Calculated properties

When CaB2C6 in Fmm2 is calculated with r2SCAN, the powder SHG coefficient is 357 pm/V, the max. d_SHG (all polarizations parallel) is 551 pm/V and the Miller's delta is 0.469 pm/V.
When YCuSe2 in P3m1 is calculated with r2SCAN, the powder SHG coefficient is 24.6 pm/V, the max. d_SHG (all polarizations parallel) is 52.3 pm/V and the Miller's delta is 0.057 pm/V.
We ran r2SCAN on BaSrSi4O4N4 in P1 and found that its powder SHG coefficient is 0.67 pm/V, its max. d_SHG (all polarizations parallel) is 1.06 pm/V and its Miller's delta is 0.050 pm/V.
We ran r2SCAN on Sn2SeS in Pmn21 and found that its powder SHG coefficient is 16.2 pm/V, its max. d_SHG (all polarizations parallel) is 27.5 pm/V and its Miller's delta is 0.008 pm/V.
We ran r2SCAN on AgPN2 in I-42d and found that its powder SHG coefficient is 6.09 pm/V, its max. d_SHG (all polarizations parallel) is 8.33 pm/V and its Miller's delta is 0.066 pm/V.
When GaAl2Sb3 in Cc is calculated with r2SCAN, the powder SHG coefficient is 91.6 pm/V, the max. d_SHG (all polarizations parallel) is 128 pm/V and the Miller's delta is 0.080 pm/V.
We ran r2SCAN on SrCaMgSbAs in Cmc21 and found that its powder SHG coefficient is 14.6 pm/V, its max. d_SHG (all polarizations parallel) is 25.4 pm/V and its Miller's delta is 0.037 pm/V.
When NH4Be2(BO3)F2 in R3 is calculated with r2SCAN, the powder SHG coefficient is 0.41 pm/V, the max. d_SHG (all polarizations parallel) is 0.59 pm/V and the Miller's delta is 0.219 pm/V.